monoclinic ZnSb2 (P21/c), (001) slab, film thickness 8.6 Å
functional: DFT-HSE06
ionization potential (IP): 4.83 eV

BaCdOS, (11-20) film, about 8 Å thick (on the ordered crystal's own axes), with Ca for the outermost Ba
functional: DFT-HSE06
ionization potential (IP): 6.08 eV

monoclinic Zr3HfS8 (P2/m), freestanding sheet, 1 layer thick
functional: HSE06+D3(BJ)
ionization potential (IP): 7.08 eV

monoclinic V2In2O7 (C2/m), (110) slab, film thickness 10.3 Å
functional: DFT-HSE06
ionization potential (IP): 5.97 eV